Computed values

PBE predicts that VReS4 in P-3m1 (+1.5% biaxial strain in the (0001) plane) has a net magnetic moment μ of 0.10 Bohr magnetons per atom.

revPBE predicts that Ag1 Co4 Cu3 in I4/mmm has a net magnetic moment μ of 0.87 Bohr magnetons per atom.

PBE gives Fe4 N1 in Pm-3m a net magnetic moment μ of 1.92 Bohr magnetons per atom. In experiments on it, the saturation moment per atom is 1.78 μB (0 K, absolute saturation).

PBE predicts that O6 Ru1 Sr2 Ti1 in I4/m (+3% uniaxial strain parallel to [001]) has a net magnetic moment μ of 0.20 Bohr magnetons per atom.

PBE+U predicts that Cu1 Gd1 Pb1 Se3 in Pnma has a net magnetic moment μ of 1.17 Bohr magnetons per atom.

PBE gives Co8 Rh1 Ru1 in P3m1 (-2% uniaxial strain parallel to [11-20]) a net magnetic moment μ of 1.29 Bohr magnetons per atom.

PBE+U gives Mn1 O5 Se2 in C2/c a net magnetic moment μ of 0.00 Bohr magnetons per atom.

rev-vdW-DF2 gives C1 Hg1 Ru3 in Pm-3m (-1% uniaxial strain parallel to [110]) (remark: doubtful) a net magnetic moment μ of 0.00 Bohr magnetons per atom.